First-principles data

pristine W(110) compared with an amorphous Si3N4 surface carrying 4.3 NH2 and 4.3 NH groups per nm², initial uptake of tetrakis(dimethylamido)hafnium with no inhibitor, precursor partial pressure 10 Pa
functional: transition-state theory on r2SCAN+rVV10 (no better than guessing on published processes)
remark: this method missed its lab check on sticking probabilities; first steps on ideal surfaces, not a film's selectivity; one patch of a glass that a learned potential made; the slab has a lower form; this approach missed its lab check on selectivity; uptake on W(110) may be too high
log10 of the W(110)/Si3N4 uptake rate ratio at 150 °C: 0.8
log10 of the W(110)/Si3N4 uptake rate ratio at 250 °C: 2.3
log10 of the W(110)/Si3N4 uptake rate ratio at 350 °C: 3.5